Simulation summary

HSE (25% exact exchange in Si, 33% in Ge) defect energies in mass action predicts that Ge, doped with 10^20.11 cm⁻³ Ga, grown at 600 °C (remark: in holes, at the solubility limit) has a log10 doping limit (cm⁻³) of 20.46.